First-principles data

Crystal  Space group  Method  Result  measured
trigonal TiZrZn₂N₄  P3m1, trigonal  DFT (PBEsol)  theoretical density 6.00 g/cc; decomposition energy ΔEd (compound minus competing phases) 58 meV atom⁻¹  -
monoclinic W₃La₂O₁₂  C2/c, monoclinic  DFT (r2SCAN)  theoretical density 6.56 g/cc; decomposition energy ΔEd (compound minus competing phases) -1 meV atom⁻¹; cohesive energy (E_coh) 6.74 eV per atom  density 6570 kg/m³
Fe8Co3Cu  P4/mmm  DFT (r2SCAN)  theoretical density 8.28 g/cc; decomposition energy ΔEd (compound minus competing phases) 61 meV atom⁻¹; cohesive energy (E_coh) 4.68 eV per atom; electronic DOS g(EF) 0.63 per eV per atom  -
KMgBr3  Pnma  r2SCAN+rVV10  theoretical density 3.57 g/cc; decomposition energy ΔEd (compound minus competing phases) 26 meV atom⁻¹; cohesive energy (E_coh) 3.25 eV per atom  -
monoclinic VTl₂O₄  P2₁/m, monoclinic  r2SCAN+U  theoretical density 7.46 g/cc; decomposition energy ΔEd (compound minus competing phases) 9 meV atom⁻¹  -
tetragonal Sr₂SiSb₄  I4̄2d, tetragonal  DFT (r2SCAN)  theoretical density 4.84 g/cc; decomposition energy ΔEd (compound minus competing phases) 133 meV atom⁻¹; cohesive energy (E_coh) 3.19 eV per atom  -
orthorhombic AlCoFe₁₄  Cmmm, orthorhombic  DFT (r2SCAN)  theoretical density 7.65 g/cc; decomposition energy ΔEd (compound minus competing phases) 11 meV atom⁻¹; cohesive energy (E_coh) 4.68 eV per atom; electronic DOS g(EF) 0.48 per eV per atom  -
tetragonal AlNaKRbH₂F₄  P4₂/mmc, tetragonal  r2SCAN+rVV10  theoretical density 3.13 g/cc; decomposition energy ΔEd (compound minus competing phases) 18 meV atom⁻¹; cohesive energy (E_coh) 3.93 eV per atom  -
Heusler AlCu₂Sc  -  DFT (r2SCAN)  theoretical density 5.66 g/cc; decomposition energy ΔEd (compound minus competing phases) -17 meV atom⁻¹; cohesive energy (E_coh) 4.29 eV per atom; electronic DOS g(EF) 0.37 per eV per atom  -
rhombohedral YNaSi₂O  R3̄m, rhombohedral  DFT (r2SCAN)  theoretical density 2.90 g/cc; cohesive energy (E_coh) 4.90 eV per atom  -
cubic Co₂CaO₄  Fd3̄m, cubic  DFT (r2SCAN)  theoretical density 4.94 g/cc; decomposition energy ΔEd (compound minus competing phases) 126 meV atom⁻¹; cohesive energy (E_coh) 5.06 eV per atom  -
orthorhombic Ti₂GdTlO₆  Cmc2₁, orthorhombic  DFT (r2SCAN)  theoretical density 7.15 g/cc; decomposition energy ΔEd (compound minus competing phases) 84 meV atom⁻¹; cohesive energy (E_coh) 6.27 eV per atom  -
C49 HfSi₂  Cmcm, orthorhombic  DFT (r2SCAN)  theoretical density 8.03 g/cc; decomposition energy ΔEd (compound minus competing phases) 10 meV atom⁻¹; cohesive energy (E_coh) 5.79 eV per atom; electronic DOS g(EF) 0.21 per eV per atom  density 8.03 g/cm³ (theoretical density)
orthorhombic WSi₂  C222, orthorhombic  DFT (r2SCAN)  theoretical density 9.92 g/cc; cohesive energy (E_coh) 6.05 eV per atom; electronic DOS g(EF) 0.04 per eV per atom  WSi2 (tetragonal, I4/mmm): density 9.87 g/cm³ (theoretical density)
orthorhombic RuMg₂H₄  Cmcm, orthorhombic  DFT (r2SCAN)  theoretical density 3.67 g/cc; decomposition energy ΔEd (compound minus competing phases) -37 meV atom⁻¹; cohesive energy (E_coh) 3.12 eV per atom  -
orthorhombic LaBO₃  Cmcm, orthorhombic  DFT (r2SCAN)  theoretical density 4.91 g/cc; cohesive energy (E_coh) 7.03 eV per atom  LaBO3 (high-temperature monoclinic, P21/m): density 5.12 g/cm³ (X-ray density)
tetragonal PbBaTe  P4/nmm, tetragonal  r2SCAN+rVV10  theoretical density 6.60 g/cc; decomposition energy ΔEd (compound minus competing phases) 76 meV atom⁻¹; cohesive energy (E_coh) 3.94 eV per atom; electronic DOS g(EF) 0.26 per eV per atom  -
NaLiAg6Ni2Pd2O12  R3  r2SCAN+U  theoretical density 7.00 g/cc  -
monoclinic Cs₂BrCl₅  P2₁/m, monoclinic  DFT (r2SCAN)  theoretical density 3.07 g/cc; decomposition energy ΔEd (compound minus competing phases) 0 meV atom⁻¹; cohesive energy (E_coh) 2.41 eV per atom  -
tetragonal PdNi₂Fe  P4/mmm, tetragonal  DFT (r2SCAN)  theoretical density 9.60 g/cc; decomposition energy ΔEd (compound minus competing phases) 43 meV atom⁻¹; cohesive energy (E_coh) 4.60 eV per atom; electronic DOS g(EF) 0.65 per eV per atom  -
CsCl-type CuLu  -  DFT (PBEsol)  theoretical density 10.68 g/cc; decomposition energy ΔEd (compound minus competing phases) -50 meV atom⁻¹; electronic DOS g(EF) 0.47 per eV per atom  -
monoclinic As₂O₂S  P2₁/c, monoclinic  r2SCAN+rVV10  theoretical density 3.86 g/cc; decomposition energy ΔEd (compound minus competing phases) 57 meV atom⁻¹; cohesive energy (E_coh) 3.85 eV per atom  -
NaIrSe2  P-3m1  r2SCAN+rVV10  theoretical density 7.66 g/cc; decomposition energy ΔEd (compound minus competing phases) -21 meV atom⁻¹; cohesive energy (E_coh) 4.26 eV per atom  -
cubic Ti₃MgN₄  Pm3̄m, cubic  DFT (r2SCAN)  theoretical density 4.88 g/cc; decomposition energy ΔEd (compound minus competing phases) 8 meV atom⁻¹; electronic DOS g(EF) 0.24 per eV per atom  -
monoclinic HfTe₂O₆  P2₁/c, monoclinic  r2SCAN+rVV10  theoretical density 5.45 g/cc; cohesive energy (E_coh) 5.18 eV per atom  -
beta-MoB  Cmcm, orthorhombic  DFT (PBEsol)  theoretical density 8.72 g/cc; decomposition energy ΔEd (compound minus competing phases) 12 meV atom⁻¹; electronic DOS g(EF) 0.45 per eV per atom  density 8.4 g/cm³ (β)
cubic CuLi₂P  F4̄3m, cubic  r2SCAN+rVV10  theoretical density 3.84 g/cc; decomposition energy ΔEd (compound minus competing phases) 70 meV atom⁻¹; cohesive energy (E_coh) 3.28 eV per atom  -
TaSiAs  P4/nmm  DFT (r2SCAN)  theoretical density 9.78 g/cc; decomposition energy ΔEd (compound minus competing phases) -49 meV atom⁻¹; cohesive energy (E_coh) 5.68 eV per atom; electronic DOS g(EF) 0.24 per eV per atom  -
rhombohedral Y₂AsN  R3̄m, rhombohedral  DFT (r2SCAN)  theoretical density 5.77 g/cc; decomposition energy ΔEd (compound minus competing phases) 226 meV atom⁻¹; cohesive energy (E_coh) 5.64 eV per atom; electronic DOS g(EF) 0.12 per eV per atom  -
tetragonal SrLiO  P4/nmm, tetragonal  DFT (PBEsol)  theoretical density 3.44 g/cc; decomposition energy ΔEd (compound minus competing phases) 13 meV atom⁻¹; electronic DOS g(EF) 0.18 per eV per atom  -
Sc2Te3  C2/m  optB86b-vdW  theoretical density 5.37 g/cc; decomposition energy ΔEd (compound minus competing phases) 11 meV atom⁻¹; electronic DOS g(EF) 0.04 per eV per atom  Sc2Te3 (phase not stated): density 5.29 g/cm³
LuNbO3  Ima2  r2SCAN+rVV10  theoretical density 8.63 g/cc; decomposition energy ΔEd (compound minus competing phases) -48 meV atom⁻¹; cohesive energy (E_coh) 7.29 eV per atom  -